Simulation summary

TASK predicts that a (001) film of Au2SnBi (about 8 Å thick ({10-10} on the underlying hexagonal axes), with In for the outermost Bi) has an E_vac − EF of 3.8 eV.
HSEsol gives the (11-20) facet of trigonal Co3FePd2 in P3m1, trigonal (slab thickness = 7.8 Å) an E_vac − EF of 4.4 eV.